| formula | symmetry | functional | result |
|---|---|---|---|
| cubic GaAg3 | Pm-3m | r2SCAN | density of states within about 0.2 eV of the Fermi level 0.300 states/eV per atom; mean Fermi velocity 12.00 10⁵ m/s |
| Mo3WIr2Ni2 | Fmm2 | r2SCAN | volume 13.9 Å³ per atom |